First-principles data

compound, symmetry, functional, cohesive energy [eV/atom]
CFN, Imm2, AFQMC, 4.487